DFT results

DFT-r2SCAN run on indium sulphide (space group R-3c) finished: modulus of rigidity = 28 GPa, elastic modulus = 75 GPa
r2SCAN+rVV10 run on Ba2CeAg2S5 (space group C2/m) finished: modulus of rigidity = 24 GPa, elastic modulus = 62 GPa